Simulation summary

| Formula | Case | Method | Remark | Trap energy above the monoclinic HfO2 valence band, 0/-1 transition [eV] | ε(0/-1) below the conduction band minimum of monoclinic HfO2 [eV] | (0/-1) charge transition level above the a-SiO2 VBM [eV] | Separation between the amorphous SiO2 conduction-band edge and the 0/-1 trap level, EC − Et [eV] |
|---|---|---|---|---|---|---|---|
| interstitial H near the interface of monoclinic HfO2(001) on amorphous SiO2 | 3.4 Å into the amorphous SiO2 from interface 2, bonded to 1 O at charge +1, bonded to 1 Si at charge -1 | HSE | one site in one model; a metastable level; this method missed its lab check | 2.60 | 3.09 | 3.20 | 4.27 |